Computed values

When Co₂Ni₂AgAl₅ (P2/m) (at the lattice parameters of Co₂Ni₂CuAl₅) is calculated with PBEsol, the calculated band gap is 0.0 eV.
When low-temperature monoclinic BaBiO₃ (P2₁/c) (biaxially strained by +1% in the (001) plane) is calculated with HSE06, the calculated band gap is 0.7 eV.
When Sn₃Hg₃Se₂Te₄ (Cm) is calculated with HSE06, the calculated band gap is 0.0 eV.
When Ta₂FeIr₃ (Cmmm) is calculated with r²SCAN, the calculated band gap is 0.0 eV.